Ba2ZrO4 (space group Pbam) was studied in r2SCAN shifted to the HSE06 gap, where its refractive index at 589 nm (along a) equals 2.01, its refractive index at 589 nm (along b) equals 2.01 and its refractive index at 589 nm (along c) equals 2.06.
Ni2Cu2AuZn2 (space group C2/m) was studied in r2SCAN, where its volume equals 13 Å³/atom.
Sr3Ca4Sn4 (space group Immm) was studied in HSE06, where its calculated band gap equals 0.3 eV.
Within r2SCAN, Sr2CaPt (space group Pnma) is found to have a shear modulus of 12.2 GPa, a Young's modulus of 31.8 GPa, a Poisson ratio of 0.30, a density of 4.81 g/cm³, a hydrostatic bulk modulus of 25.3 GPa and a universal anisotropy index of 1.4.